Task: estimate the HSE06 on r2SCAN geometries result for an In atom (bonded to 7 O at 2.15 to 2.60 Å) in amorphous In-Ga oxide (In:Ga = 2:1) (defect-free, quenched sample 5) (remark: such values missed their lab check, which had only other elements; a learned potential made the glass).
Answer: nuclear quadrupole interaction constant C_Q(¹¹⁵In) 214 MHz

Q: What does DFT (r2SCAN) give for gallium oxide (R3̄c, #167) (corundum-type structure, in shear on (0001) along [-1100], other stresses relaxed)?
A: The true shear stress τ at γ = 1.4% is 1.21 GPa, the true shear stress τ at γ = 3.5% is 2.98 GPa, the true shear stress τ at γ = 7% is 5.87 GPa, the true shear stress τ at γ = 10.5% is 8.49 GPa and the true shear stress τ at γ = 14% is 10.7 GPa.

Task: estimate the harmonic transition-state theory on rev-vdW-DF2 result for the reaction NiCp(NO)* → Ni(cyclo[CCHCHCHCH])(NO)* + H* on Ni-terminated δ-Ni2Si(100) (axes b < a < c) precovered with 5.7 CH3 per nm² (1.05 nm² cell) (remark: this method missed its lab check on clean surfaces' barriers; the layer rearranges into a higher form than its reference, and a lower one may exist; may be too fast, as any rise to the separated fragments isn't counted).
Answer: log10(k1/s⁻¹), forward step, T = 200 °C 0.3, log10(k1/s⁻¹), forward step, T = 300 °C 2.7, log10(k1/s⁻¹), forward step, T = 400 °C 4.4 and log10 of the reactive uptake coefficient at 300 °C, excluding site blocking by the layer -2.6

Q: What does RPBE give for barium fluoride (Fm3̄m, #225) (fluorite-type structure, in tension along [100], other stresses relaxed) (remark: past the first instability in r2SCAN)?
A: The σ_true at 47.5% tensile strain is 22.0 GPa, the σ_true at 50% tensile strain is 21.9 GPa, the σ_true at 52.5% tensile strain is 21.8 GPa, the σ_true at 55% tensile strain is 21.6 GPa and the σ_true at 57.5% tensile strain is 21.3 GPa.

Task: estimate the HISS result for C on Si's site near the interface of SiO2 on 4H-SiC(1-100) (0.3 Å into the 4H-SiC from interface 2, at a site bonded to 3 C + 1 O) (remark: one site in one model; one charge is only metastable; the same calculation in HSE06 missed its lab check).
Answer: (0/-1) charge transition level above the VBM of 4H-SiC 3.92 eV, (0/-2) charge transition level above the VBM of 4H-SiC 3.96 eV and (-1/-2) charge transition level above the VBM of 4H-SiC 4.01 eV

Task: estimate the r2SCAN ΔSCF on r2SCAN+rVV10 geometries result for a Ti atom (in Br3Ti; bonded to 3 Br, and to O and 2 Ru of the surface) of reacted TiBr4 (split into Br3Ti (on O and Ru) and Br (on Ru)) on Ru(0001)-(2×2) with 0.25 ML of O in hcp sites (coverage 0.99 per nm²) (remark: not checked against measurements; other products may be lower; less sure for a transition metal in a compound).
Answer: EB(Ti 2p3/2) + Φ(adsorbate-free surface) − EB(Ti 2p3/2 of Ti bonded to 4 Br in gas-phase TiBr₄) -3.77 eV, titanium 2p3/2 chemical shift (initial-state part, relative to titanium bonded to 4 Br in TiBr₄ vapour, after adding the work function of the surface without adsorbates) -1.00 eV and final-state (FS) term of the Ti 2p3/2 CLS (ref. Ti bound to 4 Br in TiBr₄ gas, adsorbate-free surface WF added) -2.77 eV

Q: What does LAK ΔSCF on r2SCAN geometries give for the nearest metal to an H on metal at interstitial H (charge -1) in amorphous oxide of In and Zn in the atomic ratio 1:1 (remark: not checked against measurements; a learned potential made the glass; without the cell's charged background, about 0.2 eV higher per unit of positive charge; some sites aren't minima in HSE06; some sites include a lasting rearrangement of the glass; most sites probably have a lower form)?
A: The In 3d XPS binding-energy shift from the element's average in the defect-free film (mean over 11 In-occupied sites) is -0.16 eV, the In 3d CLS (min. of 11 In sites, site BE minus average In BE in the defect-free film) is -0.47 eV, the In 3d binding energy minus its mean over In atoms in the defect-free film, highest of 11 sites where the atom in question is In is 0.43 eV, the average In 3d binding energy of the 5 sites bonded to 4 O and 1 H minus the average for In in the defect-free film is -0.19 eV and the average In 3d binding energy of the 5 sites bonded to 5 O and 1 H minus the average for In in the defect-free film is -0.25 eV.

Q: What does hybrid DFT (HSE06) give for a vacancy on an N site with O incorporated, near the interface of SiO₂ on Si₃N₄ (1.8 Å into the amorphous Si3N4 from interface 1) (remark: one site in one model; a metastable level; this method missed its lab check)?
A: The defect level (+1/0) above EV of a-Si₃N₄ is 2.58 eV and the defect level (0/-1) above EV of a-Si₃N₄ is 2.36 eV.